crystal & symmetry & functional & shear modulus [GPa] & Young's modulus [GPa] & Poisson ratio & density [g/cm³] & hydrostatic bulk modulus [GPa] & universal anisotropy index \\
\hline
Ca4(CN2)N2 & Pnma & r2SCAN & 32.2 & 83.9 & 0.30 & 2.70 & 69.3 & 0.75 \\
La4Ni2In3 & P2/m & r2SCAN & 21.2 & 56.2 & 0.32 & 7.08 & 51.7 & 1.0 \\